DFT results

formula & space group & functional & result \\
\hline
monoclinic ordered GeTe0.5Se0.5 & Pm & r2SCAN+rVV10 & solar energy absorption of an opaque layer 40 %; daylight transmittance of a 10 nm film 11 %; bandwidth of hyperbolic dispersion 0.00 eV; average interband ε₂ between 800 and 2500 nm 20 \\
monoclinic strontium nickel carbide Sr4Ni3C5 & C2/m & DFT-r2SCAN & solar energy absorption of an opaque layer 64 %; daylight transmittance of a 10 nm film 45 %; bandwidth of hyperbolic dispersion 0.00 eV; average interband ε₂ between 800 and 2500 nm 13 \\
monoclinic Ba-Zn-Sn compound Ba2ZnSn & P21/m & DFT-r2SCAN & solar energy absorption of an opaque layer 55 %; daylight transmittance of a 10 nm film 34 %; bandwidth of hyperbolic dispersion 0.00 eV; average interband ε₂ between 800 and 2500 nm 18 \\
trigonal cesium potassium mercury antimonide CsKHg2Sb2 & P-3m1 & r2SCAN+rVV10 & solar energy absorption of an opaque layer 64 %; daylight transmittance of a 10 nm film 32 %; bandwidth of hyperbolic dispersion 0.00 eV; average interband ε₂ between 800 and 2500 nm 7.8 \\
orthorhombic CuS4SbSn & Imma & DFT-r2SCAN & solar energy absorption of an opaque layer 66 %; daylight transmittance of a 10 nm film 47 %; bandwidth of hyperbolic dispersion 0.00 eV; average interband ε₂ between 800 and 2500 nm 4.9 \\
Sr2Ca2Ni3C5 & C2/m & DFT-r2SCAN & solar energy absorption of an opaque layer 63 %; daylight transmittance of a 10 nm film 45 %; bandwidth of hyperbolic dispersion 0.00 eV; average interband ε₂ between 800 and 2500 nm 13 \\
trigonal copper indium selenide CuInSe2 & P3m1 & r2SCAN+rVV10 & solar energy absorption of an opaque layer 71 %; daylight transmittance of a 10 nm film 46 %; bandwidth of hyperbolic dispersion 0.00 eV; average interband ε₂ between 800 and 2500 nm 2.7 \\
AgAuTe4 & P2/c & r2SCAN+rVV10 & solar energy absorption of an opaque layer 45 %; daylight transmittance of a 10 nm film 19 %; bandwidth of hyperbolic dispersion 0.00 eV; average interband ε₂ between 800 and 2500 nm 26 \\
LaMg2Bi3 & Pmc21 & r2SCAN+rVV10 & solar energy absorption of an opaque layer 48 %; daylight transmittance of a 10 nm film 24 %; bandwidth of hyperbolic dispersion 0.00 eV; average interband ε₂ between 800 and 2500 nm 25 \\
half-Heusler AuErPb & - & DFT-r2SCAN & solar energy absorption of an opaque layer 47 %; daylight transmittance of a 10 nm film 15 %; average interband ε₂ between 800 and 2500 nm 14 \\
hexagonal Yb-Cd-Sn compound YbCdSn & P-62m & DFT-r2SCAN & solar energy absorption of an opaque layer 45 %; daylight transmittance of a 10 nm film 14 %; bandwidth of hyperbolic dispersion 0.00 eV; average interband ε₂ between 800 and 2500 nm 24 \\
Sn3SeS2 & Immm & r2SCAN+rVV10 & solar energy absorption of an opaque layer 45 %; daylight transmittance of a 10 nm film 12 %; bandwidth of hyperbolic dispersion 0.00 eV; average interband ε₂ between 800 and 2500 nm 19 \\